rev-vdW-DF2 predicts that the reaction CH3OH* → CH3O* + H* on Ru(0001) precovered with 2.5 acac per nm² (1.59 nm² cell, acac: acetylacetonate) (remark: not checked against measurements) has a reaction energy relative to isolated adsorbed species, without coadsorbate interactions of -0.46 eV.